BaCo2N2 (barium cobalt nitride), slab cut parallel to the (101) plane, thickness: approx. 8 Å, indexing: ordered cell, substitution: Fe for outermost Co; BEEF-vdW (remark: doubtful); computed band gap 0.00 eV
Hf-Ti-Nb-Sn compound HfTiNbSn (P4mm), (110)-oriented surface, 12.3 Å thick film; HSE06 hybrid DFT; computed band gap 0.00 eV
CaRh2B2 (Fddd), (010) surface, 6.9 Å film; r2SCAN+SOC; computed band gap 0.00 eV
Sc4ZnN3 (P63/mmc), Fe substituting for Zn, 16.7% Fe; GGA-PBEsol; density of states within about 0.4 eV of the Fermi level 0.434 states/eV per atom; spin polarisation near the Fermi level -18.05 %; net spin moment of the cell 2.484 μB; largest spin moment on one atom 2.376 μB